Formula & Space group & System & Functional & Magnetic moment [μB per atom] \\
\hline
FePtPdNi & Pmmm, orthorhombic & - & PW91 & 1.16 \\
VReS4 & P-3m1 & +1% equibiaxial strain in (0001) & PBE+D3(BJ) & 0.10 \\
CuF$_{2}$ & Pbca, orthorhombic & +1% axial strain along [100] at fixed cross-section & HSEsol & 0.00 \\
Ru$_{2}$FeNi & C2/m, monoclinic & - & PW91 & 0.57 \\
KFeCrF$_{6}$ & Imma, orthorhombic & - & r2SCAN & 0.00 \\
MgMn$_{4}$S$_{6}$ & R$\bar{3}$, rhombohedral & biaxial ε$_{∥}$ = -3.6%, (0001) plane & WC & 0.01 \\
Mn$_{3}$Fe$_{3}$Pb$_{2}$ & P$\bar{6}$m2, hexagonal & - & LDA & 1.34 \\
HfCo$_{5}$NiGe$_{6}$ & Cmm2, orthorhombic & at 5 GPa & WC & 0.03 \\